Relaxed structures from a DFT study of these cases:
- (cyclopentadienyl)trimethoxohafnium adsorbed on a full inhibitor layer of aniline (bound by aniline → C6H6N* + ½ H2; 5.4 per nm²) on bare Cu(111)
- the reaction HfCp(OMe)3 → Hf(C5H5)(OMe)2* + OMe* (HfCp(OMe)3 = (cyclopentadienyl)trimethoxohafnium) at a full inhibitor layer of aniline (bound by aniline → C6H6N* + ½ H2; 5.4 per nm²) on bare Cu(111)
- the reaction [C6H6N]* + HfCp(OMe)3 → OMe* + [C6H6N]Hf(C5H5)(OMe)2 (HfCp(OMe)3 = (cyclopentadienyl)trimethoxohafnium) at a full inhibitor layer of aniline (bound by aniline → C6H6N* + ½ H2; 5.4 per nm²) on bare Cu(111)
- (cyclopentadienyl)trimethoxohafnium adsorbed on a full inhibitor layer of aniline (bound by aniline → C6H6N* + ½ H2; 5.4 per nm²), less one molecule per cell, on bare Cu(111)
- the reaction HfCp(OMe)3 → Hf(OMe)3* + C5H5* (HfCp(OMe)3 = (cyclopentadienyl)trimethoxohafnium) at a full inhibitor layer of aniline (bound by aniline → C6H6N* + ½ H2; 5.4 per nm²), less one molecule per cell, on bare Cu(111)
- the reaction [C6H5N]H* + HfCp(OMe)3 → [C6H5N]Hf(C5H5)(OMe)2* + MeOH (HfCp(OMe)3 = (cyclopentadienyl)trimethoxohafnium) at a full inhibitor layer of aniline (bound by aniline → C6H6N* + ½ H2; 5.4 per nm²), less one molecule per cell, on bare Cu(111)
- the reaction HfCp(OMe)3 → Hf(C5H5)(OMe)2* + OMe* (HfCp(OMe)3 = (cyclopentadienyl)trimethoxohafnium) at a full inhibitor layer of aniline (bound by aniline → C6H6N* + ½ H2; 5.4 per nm²), less one molecule per cell, on bare Cu(111)

They can include metastable forms and reference structures, such as a clean host or a free molecule. Learned potentials proposed many of the starting structures, and made any amorphous part.

A slab (C56Cu108H62HfN8O3), relaxed in r2SCAN+rVV10 with the first 54 atoms held:
238
Lattice="13.0813 0 0 -6.5407 11.3288 0 0 0 32.5" pbc="T T F"
Cu 2.907 0 6
Cu 7.267 0 6
Cu 11.628 0 6
Cu 0.727 1.259 6
Cu 5.087 1.259 6
Cu 9.448 1.259 6
Cu -1.454 2.518 6
Cu 2.907 2.518 6
Cu 7.267 2.518 6
Cu 0.727 3.776 6
Cu 5.087 3.776 6
Cu 9.448 3.776 6
Cu -1.454 5.035 6
Cu 2.907 5.035 6
Cu 7.267 5.035 6
Cu -3.634 6.294 6
Cu 0.727 6.294 6
Cu 5.087 6.294 6
Cu -1.454 7.553 6
Cu 2.907 7.553 6
Cu 7.267 7.553 6
Cu -3.634 8.811 6
Cu 0.727 8.811 6
Cu 5.087 8.811 6
Cu -5.814 10.07 6
Cu -1.453 10.07 6
Cu 2.907 10.07 6
Cu 1.454 0 8.056
Cu 5.814 0 8.056
Cu 10.174 0 8.056
Cu -0.727 1.259 8.056
Cu 3.634 1.259 8.056
Cu 7.994 1.259 8.056
Cu 1.454 2.518 8.056
Cu 5.814 2.518 8.056
Cu 10.174 2.518 8.056
Cu -0.727 3.776 8.056
Cu 3.634 3.776 8.056
Cu 7.994 3.776 8.056
Cu -2.907 5.035 8.056
Cu 1.454 5.035 8.056
Cu 5.814 5.035 8.056
Cu -0.727 6.294 8.056
Cu 3.634 6.294 8.056
Cu 7.994 6.294 8.056
Cu -2.907 7.553 8.056
Cu 1.454 7.553 8.056
Cu 5.814 7.553 8.056
Cu -5.087 8.811 8.056
Cu -0.727 8.811 8.056
Cu 3.634 8.811 8.056
Cu -2.907 10.07 8.056
Cu 1.454 10.07 8.056
Cu 5.814 10.07 8.056
Cu 8.682 0.003 10.063
Cu 6.528 1.212 10.088
Cu 2.173 1.283 10.138
Cu 10.899 1.256 10.098
Cu 4.348 2.502 10.085
Cu 8.716 2.522 10.084
Cu 10.895 3.747 10.088
Cu 2.184 3.78 10.11
Cu 6.49 3.75 10.093
Cu 0.016 5.045 10.077
Cu 4.326 5.007 10.136
Cu 8.745 4.997 10.131
Cu -2.226 6.278 10.097
Cu 2.192 6.319 10.124
Cu 6.56 6.274 10.089
Cu 0.024 7.545 10.133
Cu 4.369 7.541 10.08
Cu -2.193 8.79 10.07
Cu 2.172 8.8 10.08
Cu -0.039 10.044 10.128
Cu 4.387 10.039 10.064
Cu -4.352 10.054 10.114
Cu -6.518 11.319 10.097
Cu -2.228 11.306 10.125
Cu -0.022 2.475 10.156
Cu 8.719 7.542 10.155
Cu 6.539 8.745 10.169
Cu -1.431 5.039 12.023
Cu -1.443 7.499 12.044
Cu 2.921 10.159 11.977
Cu 11.633 0.007 12.063
Cu 5.085 1.217 12.063
Cu 9.418 1.226 12.083
Cu 7.256 2.447 12.062
Cu 0.717 3.761 12.069
Cu 7.256 4.928 12.052
Cu 5.123 6.25 12.055
Cu 3.027 7.664 12.134
Cu -1.555 10.029 12.146
Cu 7.263 10.013 12.076
Cu 2.826 0.076 12.197
Cu -1.451 2.531 12.233
Cu 2.96 2.61 12.17
Cu 5.116 3.741 12.242
Cu 9.43 3.664 12.231
Cu 2.846 5.165 12.186
Cu 0.703 6.303 12.241
Cu -3.618 8.783 12.171
Cu 0.789 8.801 12.179
Cu 5.154 8.819 12.235
Cu 0.677 11.311 12.224
Cu 0.692 1.241 12.277
Cu 9.436 6.212 12.25
Cu 7.279 7.433 12.305
N 3.962 3.318 13.825
N 10.77 3.316 13.845
N 1.883 5.995 13.828
N 3.894 8.602 13.778
N -2.622 9.362 13.83
N 0.542 10.067 13.753
N 1.826 0.756 13.874
H 7.28 4.243 13.929
N 8.376 6.747 13.906
H -2.33 4.321 14.032
H -1.522 6.858 14.026
H 3.408 9.479 13.978
H -0.369 9.652 13.957
H 3.505 4.192 14.084
H 2.327 6.884 14.056
H 7.15 9.659 14.1
H 5.18 0.9 14.232
H 2.285 1.617 14.167
H -3.058 10.224 14.155
H 0.694 3.598 14.255
H 5.115 6.244 14.347
H -4.298 7.607 14.267
H 11.621 0.798 14.379
H 8.318 0.989 14.539
C 7.592 4.634 14.905
C 1.524 0.054 15.049
C 4.328 2.719 15.042
C 8.143 5.915 15.014
C -1.688 7.377 14.977
C 4.299 8.125 15.035
C -2.254 8.658 14.992
C -5.623 10.124 15.044
C 1.084 10.342 15.026
C 4.937 1.464 15.136
C 10.899 2.702 15.099
C 1.547 5.417 15.059
C 0.953 4.157 15.159
C 4.902 6.878 15.212
C 8.206 0.245 15.326
C 11.379 1.396 15.26
H 0.455 8.456 15.832
H 6.977 2.829 15.868
C 7.401 3.815 16.005
H 3.621 9.895 16.045
H 10.237 4.45 16.15
H -0.915 5.733 16.103
C 0.895 9.418 16.061
C 4.052 3.402 16.237
H 3.58 4.373 16.189
C 1.842 6.103 16.249
C -1.345 6.724 16.151
H 2.301 7.081 16.199
H 6.78 8.448 16.175
C 4.063 8.914 16.17
C -2.467 9.247 16.246
C 7.233 9.428 16.22
C 1.878 0.596 16.296
H 2.363 1.562 16.332
C 10.622 3.444 16.257
C 8.482 6.345 16.308
H -2.92 10.227 16.293
C 5.254 0.924 16.377
H 0.239 2.62 16.448
C 0.686 3.6 16.398
H -4.167 7.329 16.438
H -0.813 11.284 16.428
C 11.603 0.877 16.525
C 5.222 6.429 16.484
C 8.518 0.568 16.638
H 5.682 5.461 16.599
H 5.459 11.205 16.622
H 8.908 1.551 16.855
C 7.735 4.262 17.279
C 8.275 5.534 17.416
C -1.543 7.335 17.385
C 4.375 8.456 17.439
C -2.106 8.605 17.42
C 1.229 9.738 17.366
C -5.505 9.986 17.448
C 4.372 2.861 17.469
C 10.846 2.922 17.519
C 1.567 5.542 17.486
C -4.912 11.243 17.477
C 4.973 1.611 17.552
C 0.989 4.282 17.572
C 4.954 7.203 17.608
C 11.349 1.634 17.664
C 1.761 10.988 17.666
H 7.579 3.622 18.139
H 1.065 9.002 18.145
H -1.259 6.818 18.295
H 4.169 9.094 18.292
H 1.925 0.359 18.42
H 4.142 3.426 18.367
H 10.628 3.534 18.388
H 8.551 5.901 18.398
H 1.817 6.1 18.382
H -2.275 9.115 18.363
H 7.374 9.446 18.365
H 5.216 1.174 18.513
H 0.773 3.827 18.531
H 11.536 1.217 18.646
H 5.209 6.831 18.593
H 2.004 11.258 18.688
H -4.167 7.968 19.15
H -0.566 10.556 19.357
H 6.207 10.973 20.041
H 0.345 1.277 20.104
C -4.249 7.855 20.221
H -0.46 9.1 20.355
C -0.746 10.161 20.362
H 6.717 8.42 20.626
C 0.261 0.334 20.655
O -2.08 10.326 20.724
H -2.192 7.228 20.806
O -5.016 11.141 20.913
C 7.676 8.093 21.001
C -3.205 7.466 21.097
H -0.087 10.686 21.063
H -0.285 0.528 21.586
Hf -3.738 9.872 21.601
C -3.712 7.48 22.414
C 8.008 7.871 22.357
H 7.349 7.993 23.203
H -3.155 7.256 23.312
O -3.491 10.384 23.443
C -3.488 10.177 24.817
H -3.791 9.152 25.069
H -2.488 10.347 25.231
H -4.182 10.866 25.311

A slab (C56Cu108H62HfN8O3), relaxed in r2SCAN+rVV10 with the first 54 atoms held:
238
Lattice="13.0813 0 0 -6.5407 11.3288 0 0 0 32.5" pbc="T T F"
Cu 2.907 0 6
Cu 7.267 0 6
Cu 11.628 0 6
Cu 0.727 1.259 6
Cu 5.087 1.259 6
Cu 9.448 1.259 6
Cu -1.454 2.518 6
Cu 2.907 2.518 6
Cu 7.267 2.518 6
Cu 0.727 3.776 6
Cu 5.087 3.776 6
Cu 9.448 3.776 6
Cu -1.454 5.035 6
Cu 2.907 5.035 6
Cu 7.267 5.035 6
Cu -3.634 6.294 6
Cu 0.727 6.294 6
Cu 5.087 6.294 6
Cu -1.454 7.553 6
Cu 2.907 7.553 6
Cu 7.267 7.553 6
Cu -3.634 8.811 6
Cu 0.727 8.811 6
Cu 5.087 8.811 6
Cu -5.814 10.07 6
Cu -1.453 10.07 6
Cu 2.907 10.07 6
Cu 1.454 0 8.056
Cu 5.814 0 8.056
Cu 10.174 0 8.056
Cu -0.727 1.259 8.056
Cu 3.634 1.259 8.056
Cu 7.994 1.259 8.056
Cu 1.454 2.518 8.056
Cu 5.814 2.518 8.056
Cu 10.174 2.518 8.056
Cu -0.727 3.776 8.056
Cu 3.634 3.776 8.056
Cu 7.994 3.776 8.056
Cu -2.907 5.035 8.056
Cu 1.454 5.035 8.056
Cu 5.814 5.035 8.056
Cu -0.727 6.294 8.056
Cu 3.634 6.294 8.056
Cu 7.994 6.294 8.056
Cu -2.907 7.553 8.056
Cu 1.454 7.553 8.056
Cu 5.814 7.553 8.056
Cu -5.087 8.811 8.056
Cu -0.727 8.811 8.056
Cu 3.634 8.811 8.056
Cu -2.907 10.07 8.056
Cu 1.454 10.07 8.056
Cu 5.814 10.07 8.056
Cu 8.681 0 10.061
Cu 6.529 1.209 10.084
Cu 2.171 1.281 10.135
Cu 10.897 1.252 10.096
Cu 4.346 2.501 10.081
Cu 8.715 2.521 10.083
Cu 6.488 3.748 10.091
Cu 10.893 3.744 10.087
Cu 2.182 3.778 10.106
Cu 0.014 5.043 10.074
Cu 4.324 5.004 10.131
Cu 8.744 4.994 10.13
Cu -2.228 6.275 10.093
Cu 2.191 6.317 10.12
Cu 6.56 6.27 10.086
Cu 0.023 7.543 10.129
Cu 4.367 7.539 10.077
Cu -2.195 8.788 10.067
Cu 2.17 8.798 10.079
Cu -0.041 10.041 10.125
Cu 4.386 10.036 10.064
Cu -4.353 10.052 10.111
Cu -6.52 11.317 10.094
Cu -2.23 11.304 10.118
Cu -0.025 2.471 10.15
Cu 8.718 7.539 10.152
Cu 6.537 8.741 10.164
Cu -1.434 5.04 12.02
Cu 5.121 6.249 12.046
Cu -1.445 7.498 12.037
Cu 2.917 10.157 11.978
Cu 11.63 0.006 12.062
Cu 5.083 1.215 12.052
Cu 9.414 1.222 12.078
Cu 7.254 2.445 12.059
Cu 0.713 3.76 12.06
Cu 7.255 4.924 12.051
Cu 3.025 7.664 12.133
Cu -1.559 10.029 12.141
Cu 7.259 10.011 12.067
Cu 2.822 0.076 12.193
Cu -1.454 2.53 12.229
Cu 2.958 2.611 12.166
Cu 5.113 3.74 12.237
Cu 9.43 3.662 12.237
Cu 2.841 5.165 12.184
Cu 9.432 6.213 12.247
Cu 0.7 6.302 12.238
Cu -3.62 8.782 12.168
Cu 0.784 8.8 12.18
Cu 5.15 8.817 12.235
Cu 0.673 11.308 12.223
Cu 0.69 1.24 12.272
Cu 7.276 7.431 12.3
N 3.959 3.324 13.822
N 10.765 3.326 13.842
N 1.878 5.998 13.827
N 3.892 8.604 13.779
N -2.629 9.363 13.828
N 0.533 10.067 13.755
N 1.823 0.758 13.868
H 7.277 4.244 13.927
N 8.372 6.749 13.904
H -2.316 4.331 14.031
H -1.528 6.86 14.025
H 3.405 9.481 13.977
H -0.376 9.651 13.96
H 3.503 4.198 14.082
H 2.321 6.888 14.053
H 7.147 9.661 14.098
H 5.182 0.908 14.226
H 2.282 1.619 14.161
H -3.065 10.225 14.151
H 0.695 3.599 14.257
H -4.3 7.608 14.265
H 11.612 0.807 14.374
H 5.113 6.247 14.351
H 8.316 0.989 14.531
C 7.587 4.636 14.903
C 1.518 0.058 15.045
C 4.325 2.724 15.039
C 8.137 5.917 15.012
C -1.694 7.379 14.974
C 4.294 8.128 15.037
C -2.26 8.659 14.989
C -5.63 10.128 15.041
C 1.075 10.346 15.027
C 4.936 1.47 15.131
C 10.893 2.71 15.096
C 1.542 5.422 15.058
C 0.95 4.161 15.16
C 4.897 6.881 15.214
C 8.201 0.249 15.322
C 11.371 1.403 15.255
H 0.44 8.467 15.842
H 6.971 2.832 15.867
C 7.395 3.818 16.004
H 3.611 9.896 16.044
H 10.232 4.457 16.149
H -0.92 5.736 16.102
C -1.35 6.727 16.15
C 0.883 9.427 16.067
C 4.048 3.405 16.234
H 3.574 4.376 16.187
C 1.834 6.111 16.247
H 2.291 7.09 16.195
H 6.766 8.458 16.177
C 4.053 8.916 16.172
C -2.47 9.25 16.243
C 7.22 9.437 16.219
C 1.874 0.601 16.29
H 2.363 1.565 16.324
C 10.617 3.451 16.254
C 8.476 6.348 16.306
H -2.921 10.232 16.289
C 5.252 0.929 16.371
C 0.681 3.607 16.4
H -4.174 7.333 16.436
H -0.814 11.289 16.422
C 11.595 0.882 16.52
H 0.235 2.627 16.452
C 5.214 6.433 16.487
C 8.515 0.576 16.632
H 5.674 5.464 16.604
H 5.45 11.21 16.615
H 8.907 1.559 16.844
C 7.73 4.265 17.277
C 8.269 5.538 17.414
C -1.545 7.34 17.383
C 4.364 8.458 17.441
C -2.107 8.611 17.417
C 1.219 9.753 17.369
C -5.52 9.998 17.446
C 4.969 1.613 17.547
C 4.367 2.863 17.466
C 10.842 2.927 17.516
C 1.559 5.552 17.485
C -4.92 11.252 17.472
C 0.981 4.292 17.572
C 4.942 7.206 17.611
C 11.343 1.638 17.66
C 1.755 11.002 17.664
H 7.573 3.626 18.137
H 1.053 9.021 18.152
H -1.259 6.823 18.292
H 4.155 9.096 18.293
H 1.919 0.368 18.415
H 4.137 3.426 18.364
H 10.625 3.539 18.386
H 8.546 5.904 18.396
H 1.807 6.113 18.38
H -2.27 9.124 18.36
H 7.351 9.465 18.365
H 5.211 1.173 18.507
H 0.763 3.84 18.533
H 11.528 1.219 18.641
H 5.195 6.832 18.597
H 2 11.276 18.684
H -4.216 7.996 19.101
H -0.514 10.601 19.462
H 0.371 1.243 20.027
H 6.156 10.977 20.149
C -4.287 7.856 20.169
H -0.507 9.043 20.297
C -0.744 10.11 20.412
H 6.682 8.407 20.611
C 0.275 0.358 20.665
H -2.225 7.212 20.715
O -2.081 10.301 20.752
O -5.015 11.127 20.905
C -3.235 7.443 21.023
C 7.645 8.073 20.967
H -0.084 10.524 21.184
H -0.207 0.66 21.602
Hf -3.756 9.836 21.59
C -3.727 7.422 22.346
C 7.992 7.814 22.313
H -3.162 7.174 23.232
H 7.34 7.913 23.168
O -3.537 10.307 23.447
C -3.59 10.045 24.812
H -3.926 9.019 25.012
H -2.602 10.173 25.268
H -4.284 10.732 25.308

A slab (C56Cu108H62HfN8O3), relaxed in r2SCAN+rVV10 with the first 54 atoms held:
238
Lattice="13.0813 0 0 -6.5407 11.3288 0 0 0 32.5" pbc="T T F"
Cu 2.907 0 6
Cu 7.267 0 6
Cu 11.628 0 6
Cu 0.727 1.259 6
Cu 5.087 1.259 6
Cu 9.448 1.259 6
Cu -1.454 2.518 6
Cu 2.907 2.518 6
Cu 7.267 2.518 6
Cu 0.727 3.776 6
Cu 5.087 3.776 6
Cu 9.448 3.776 6
Cu -1.454 5.035 6
Cu 2.907 5.035 6
Cu 7.267 5.035 6
Cu -3.634 6.294 6
Cu 0.727 6.294 6
Cu 5.087 6.294 6
Cu -1.454 7.553 6
Cu 2.907 7.553 6
Cu 7.267 7.553 6
Cu -3.634 8.811 6
Cu 0.727 8.811 6
Cu 5.087 8.811 6
Cu -5.814 10.07 6
Cu -1.453 10.07 6
Cu 2.907 10.07 6
Cu 1.454 0 8.056
Cu 5.814 0 8.056
Cu 10.174 0 8.056
Cu -0.727 1.259 8.056
Cu 3.634 1.259 8.056
Cu 7.994 1.259 8.056
Cu 1.454 2.518 8.056
Cu 5.814 2.518 8.056
Cu 10.174 2.518 8.056
Cu -0.727 3.776 8.056
Cu 3.634 3.776 8.056
Cu 7.994 3.776 8.056
Cu -2.907 5.035 8.056
Cu 1.454 5.035 8.056
Cu 5.814 5.035 8.056
Cu -0.727 6.294 8.056
Cu 3.634 6.294 8.056
Cu 7.994 6.294 8.056
Cu -2.907 7.553 8.056
Cu 1.454 7.553 8.056
Cu 5.814 7.553 8.056
Cu -5.087 8.811 8.056
Cu -0.727 8.811 8.056
Cu 3.634 8.811 8.056
Cu -2.907 10.07 8.056
Cu 1.454 10.07 8.056
Cu 5.814 10.07 8.056
Cu 8.684 0.005 10.058
Cu 6.535 1.217 10.086
Cu 2.175 1.283 10.137
Cu 10.904 1.269 10.092
Cu -0.016 2.479 10.137
Cu 4.344 2.504 10.081
Cu 8.731 2.535 10.09
Cu 6.489 3.75 10.091
Cu -2.17 3.776 10.122
Cu 2.171 3.787 10.106
Cu -0.031 5.045 10.124
Cu 4.322 5.006 10.135
Cu 8.749 4.999 10.125
Cu -2.214 6.24 10.141
Cu 2.18 6.317 10.121
Cu 6.559 6.272 10.085
Cu 0.015 7.532 10.123
Cu 4.365 7.539 10.078
Cu 8.726 7.535 10.147
Cu -2.192 8.781 10.065
Cu 2.174 8.801 10.072
Cu -0.04 10.046 10.121
Cu 4.39 10.04 10.061
Cu -4.353 10.054 10.106
Cu -6.516 11.323 10.093
Cu -2.228 11.304 10.119
Cu 6.537 8.74 10.168
Cu 5.092 1.223 12.048
Cu 0.725 3.746 12.048
Cu 7.264 4.925 12.049
Cu 5.12 6.246 12.05
Cu -1.449 7.488 12.015
Cu 2.921 10.16 11.969
Cu 11.633 0.009 12.054
Cu 9.425 1.23 12.073
Cu 7.273 2.45 12.065
Cu 3.033 7.655 12.132
Cu 0.789 8.788 12.144
Cu -1.555 10.036 12.14
Cu 7.257 10.017 12.066
Cu 2.827 0.078 12.187
Cu -1.437 2.535 12.183
Cu 2.968 2.616 12.165
Cu 5.123 3.744 12.237
Cu 9.464 3.683 12.232
Cu 2.829 5.171 12.176
Cu 9.403 6.227 12.213
Cu 0.681 6.276 12.197
Cu -3.624 8.789 12.15
Cu 5.145 8.823 12.244
Cu 0.677 11.303 12.218
Cu 0.706 1.239 12.283
Cu 7.259 7.443 12.296
N 3.969 3.318 13.835
N 10.974 3.472 13.783
N 3.852 8.599 13.791
N -2.65 9.379 13.817
N 0.558 10.044 13.753
N 1.842 0.739 13.911
H -2.048 4.485 13.874
N 1.769 6.041 13.87
N 8.383 6.752 13.902
H -1.593 6.862 13.906
H -0.322 9.563 13.945
H 7.326 4.233 13.979
H 3.373 9.484 13.97
H 3.533 4.2 14.099
H 2.164 6.957 14.079
H 7.06 9.706 14.116
H 5.153 0.88 14.21
H 2.33 1.585 14.196
H 0.736 3.586 14.236
H -4.302 7.624 14.242
H -3.077 10.238 14.156
H 11.822 1.013 14.34
H 5.065 6.253 14.389
H 8.313 0.982 14.505
C 7.598 4.663 14.949
C -1.699 7.371 14.873
C -2.259 8.654 14.943
C 4.355 2.717 15.038
C 10.998 2.878 15.033
C 8.139 5.954 15.023
C 1.075 10.342 15.022
C 1.546 0.028 15.076
C 4.947 1.451 15.119
C 1.026 4.116 15.146
C 1.536 5.415 15.069
C 4.245 8.141 15.051
C -5.668 10.129 15.063
C 11.481 1.568 15.214
C 4.846 6.893 15.247
C 8.193 0.254 15.306
H -0.847 5.723 15.915
H 0.437 8.48 15.864
H 6.968 2.896 15.964
C -1.291 6.706 16.015
H 3.583 9.928 16.042
C 7.385 3.888 16.077
H 10.079 4.524 16.094
C 0.875 9.444 16.08
C 4.126 3.4 16.243
C 10.569 3.565 16.201
H 3.685 4.385 16.202
H 6.685 8.46 16.166
C 4.015 8.945 16.18
C -2.433 9.206 16.223
C 7.178 9.419 16.228
C 1.962 0.508 16.334
C 1.848 6.074 16.292
C 8.453 6.428 16.31
H 2.217 7.092 16.258
H -2.893 10.18 16.307
C 5.283 0.906 16.35
H 2.541 1.42 16.382
H 0.672 2.407 16.365
C 0.924 3.459 16.366
H -4.202 7.417 16.416
H -0.804 11.256 16.389
C 11.613 1.001 16.472
C 5.169 6.464 16.525
H 12.046 0.012 16.56
C 8.472 0.606 16.615
H 5.639 5.502 16.65
H 8.826 1.605 16.812
C 7.68 4.385 17.343
C -1.429 7.289 17.27
C 8.215 5.664 17.443
C -2.02 8.542 17.363
C 1.181 9.796 17.383
C 5.054 1.596 17.535
C 4.473 2.857 17.467
C 10.601 2.945 17.47
C 1.734 5.441 17.502
C 4.322 8.501 17.454
C -5.519 9.926 17.466
C -4.859 11.149 17.505
C 11.203 1.677 17.616
Cu -0.752 3.926 17.6
C 1.284 4.102 17.579
C 4.899 7.249 17.64
C 1.703 11.054 17.665
H -1.063 6.776 18.148
H 7.487 3.781 18.223
H 1.001 9.08 18.179
H 10.055 3.4 18.292
H -2.154 9.022 18.328
H 4.12 9.151 18.299
H 2.024 0.234 18.449
H 4.296 3.436 18.368
H 2.039 5.969 18.401
H 8.448 6.089 18.414
H 7.358 9.364 18.37
H 5.337 1.155 18.483
H 1.478 3.507 18.468
H 11.252 1.202 18.588
H 5.161 6.894 18.631
H 8.458 0.024 18.686
H -0.119 5.412 19.571
H -2.654 6.29 19.735
C -0.97 4.831 19.897
C -2.298 5.323 20.056
H -0.544 7.859 20.305
H -0.044 2.905 20.55
C -0.919 3.534 20.478
C 10.023 4.326 20.695
C 10.876 3.223 20.968
H 8.976 4.394 20.951
C -0.355 8.036 21.372
H 10.588 2.304 21.457
H 0.712 8.253 21.495
H -0.923 8.922 21.674
O -0.722 6.936 22.145
Hf -1.354 5.132 22.381
H 1.114 2.492 22.809
O 0.073 4.208 23.278
H 2.087 3.845 23.423
C 1.125 3.33 23.518
H 8.283 4.831 23.727
O -2.783 5.236 23.652
C 9.092 5.241 24.343
H 1.055 2.918 24.53
H 8.818 6.261 24.631
H 9.168 4.637 25.252

A slab (C48Cu108H48N8), relaxed in r2SCAN+rVV10 with the first 54 atoms held:
212
Lattice="13.0813 0 0 -6.5407 11.3288 0 0 0 27.5" pbc="T T F"
Cu 2.907 0 6
Cu 7.267 0 6
Cu 11.628 0 6
Cu 0.727 1.259 6
Cu 5.087 1.259 6
Cu 9.448 1.259 6
Cu -1.454 2.518 6
Cu 2.907 2.518 6
Cu 7.267 2.518 6
Cu 0.727 3.776 6
Cu 5.087 3.776 6
Cu 9.448 3.776 6
Cu -1.454 5.035 6
Cu 2.907 5.035 6
Cu 7.267 5.035 6
Cu -3.634 6.294 6
Cu 0.727 6.294 6
Cu 5.087 6.294 6
Cu -1.454 7.553 6
Cu 2.907 7.553 6
Cu 7.267 7.553 6
Cu -3.634 8.811 6
Cu 0.727 8.811 6
Cu 5.087 8.811 6
Cu -5.814 10.07 6
Cu -1.453 10.07 6
Cu 2.907 10.07 6
Cu 1.454 0 8.055
Cu 5.814 0 8.055
Cu 10.174 0 8.055
Cu -0.727 1.259 8.055
Cu 3.634 1.259 8.055
Cu 7.994 1.259 8.055
Cu 1.454 2.518 8.055
Cu 5.814 2.518 8.055
Cu 10.174 2.518 8.055
Cu -0.727 3.776 8.055
Cu 3.634 3.776 8.055
Cu 7.994 3.776 8.055
Cu -2.907 5.035 8.055
Cu 1.454 5.035 8.055
Cu 5.814 5.035 8.055
Cu -0.727 6.294 8.055
Cu 3.634 6.294 8.055
Cu 7.994 6.294 8.055
Cu -2.907 7.553 8.055
Cu 1.454 7.553 8.055
Cu 5.814 7.553 8.055
Cu -5.087 8.811 8.055
Cu -0.727 8.811 8.055
Cu 3.634 8.811 8.055
Cu -2.907 10.07 8.055
Cu 1.454 10.07 8.055
Cu 5.814 10.07 8.055
Cu 8.694 0.029 10.118
Cu 6.521 1.224 10.089
Cu 10.878 1.245 10.106
Cu -0.045 2.492 10.109
Cu 4.341 2.504 10.111
Cu 8.71 2.503 10.077
Cu 2.172 3.757 10.128
Cu 6.482 3.767 10.113
Cu 10.908 3.76 10.118
Cu -0.022 5.034 10.136
Cu 4.311 5.002 10.15
Cu 8.718 5.06 10.078
Cu -2.183 6.27 10.092
Cu 2.182 6.302 10.136
Cu 6.537 6.285 10.066
Cu 0.022 7.526 10.093
Cu 4.36 7.536 10.092
Cu -2.173 8.823 10.081
Cu 2.178 8.786 10.081
Cu 6.519 8.786 10.11
Cu 4.364 10.036 10.075
Cu -4.351 10.053 10.09
Cu -0.02 10.052 10.076
Cu -2.195 11.287 10.136
Cu 6.546 11.313 10.062
Cu 2.206 1.243 10.158
Cu -4.311 7.558 10.156
Cu 9.354 3.791 12.011
Cu -1.431 7.57 11.993
Cu 2.915 10.127 12.01
Cu 5.117 11.268 12.049
Cu 0.699 1.231 12.095
Cu 5.073 1.216 12.06
Cu 7.238 2.49 12.072
Cu 0.66 3.702 12.078
Cu 7.246 5.015 12.088
Cu 5.132 6.241 12.066
Cu 7.298 7.516 12.09
Cu 0.771 8.777 12.094
Cu 7.253 10.035 12.068
Cu 11.576 2.476 12.243
Cu -1.518 4.986 12.232
Cu 2.801 5.088 12.193
Cu -3.62 6.313 12.243
Cu 0.671 6.29 12.221
Cu 3.013 7.633 12.168
Cu -3.557 8.838 12.18
Cu -3.715 11.303 12.224
Cu 0.679 11.316 12.174
Cu 9.423 1.238 12.256
Cu 2.893 2.447 12.266
Cu 5.063 3.745 12.276
Cu 5.166 8.773 12.263
H -1.016 9.756 13.287
N -0.035 9.989 13.421
N 10.393 2.061 13.835
N 3.942 3.202 13.849
N -2.494 5.889 13.844
N 1.748 5.854 13.828
N 3.992 8.349 13.845
N -3.226 9.978 13.772
H 12.358 0.216 13.996
H -2.422 10.58 13.951
H 3.276 3.918 14.14
H 4.851 5.78 14.081
H -1.704 6.494 14.07
H 2.241 6.704 14.101
H 3.587 9.233 14.15
H 6.24 1.814 14.249
H 9.82 2.843 14.152
H 0.38 3.511 14.152
H 8.157 4.795 14.298
H 8.34 7.863 14.338
H 2.063 11.015 14.686
C 0.332 9.744 14.751
C 11.886 0.475 14.951
C 10.859 1.421 14.99
C 4.387 2.592 15.038
C 1.308 5.268 15.026
C 4.819 6.35 15.013
C 4.411 7.686 15.009
C -3.824 9.704 14.999
C 5.607 1.915 15.133
C 0.621 4.051 15.075
C -3.022 5.464 15.071
C 8.778 4.905 15.188
H -1.354 8.466 15.153
C -4.625 8.553 15.172
C 1.476 10.331 15.298
C -0.46 8.924 15.569
H 3.573 0.068 16.017
H 6.66 10.525 16.022
C -3.597 10.52 16.115
C 5.86 11.246 16.107
C 10.332 1.752 16.248
C 3.631 2.745 16.212
H 2.689 3.271 16.164
H 5.384 4.649 16.162
C -2.268 5.623 16.246
C 5.116 5.694 16.197
C 1.588 5.909 16.245
H -1.261 6.024 16.179
H 2.107 6.862 16.236
C 4.377 8.35 16.243
H -0.238 2.523 16.292
H 9.531 2.477 16.309
C 0.261 3.48 16.286
H 4.11 9.394 16.259
H 7.028 0.959 16.412
C 6.066 1.448 16.36
C 8.274 4.53 16.427
C 7.863 8.259 16.38
H 7.295 4.076 16.483
H 7.25 7.371 16.472
C 1.789 10.132 16.637
C -0.124 8.715 16.896
H 2.642 10.647 17.061
C -4.215 10.251 17.34
C 11.899 0.281 17.353
C 10.855 1.201 17.409
C 4.09 2.273 17.431
C 5.024 6.349 17.42
C 4.66 7.691 17.429
C 1.001 9.324 17.444
C 5.318 1.623 17.518
C 0.559 4.116 17.486
C -2.781 5.248 17.476
C 1.218 5.342 17.454
H -0.75 8.081 17.511
C -5.061 9.119 17.491
C 9.022 4.706 17.584
H -4.148 10.999 18.124
H 3.483 2.432 18.316
H 5.231 5.819 18.342
H 7.359 9.019 18.347
H 5.77 11.181 18.259
H 10.436 1.498 18.365
H 0.274 3.66 18.427
H -2.153 5.348 18.352
H 1.452 5.87 18.373
H 4.589 8.237 18.365
Cu -3.351 8.589 18.368
H 5.694 1.256 18.465
H 8.625 4.406 18.546
H 1.25 9.177 18.488
N -2.107 7.949 19.55
H -1.854 10.57 19.598
H -2.022 6.952 19.701
C -1.054 10.045 20.112
C -1.101 8.634 20.158
H 6.541 0.5 20.629
C -0.008 10.745 20.684
C -0.046 7.975 20.831
H -0.06 6.89 20.889
C 1.036 10.078 21.323
C 0.999 8.686 21.393
H 1.856 10.631 21.765
H 1.798 8.149 21.893
